r2SCAN+U predicts that the rubidium potassium uranium bromide RbKUBr6 (space group No. 163) has a heat of formation of -1.82 eV atom⁻¹.

r²SCAN gives the gallium selenide GaSe2 (space group No. 2) an E_g (r2SCAN, no SOC) of 0.74 eV.

r²SCAN predicts that Zn2SnO4 (space group P4122) has an electric field gradient V_zz at Sn of 3.02 ×10²¹ V/m² and a η of the EFG at Sn of 0.85.

r²SCAN predicts that intermetallic PrMgGa (space group No. 189) has a Q_LSP (−ε′/ε″) at 633 nm of 0.11, a percentage of solar radiation absorbed by an opaque slab of 41 %, a fraction of daylight transmitted by a 10-nm-thick film of 20 %, a spectral width of the hyperbolic regime of 0.00 eV and a ⟨ε_2^inter⟩ (800–2500 nm) of 38.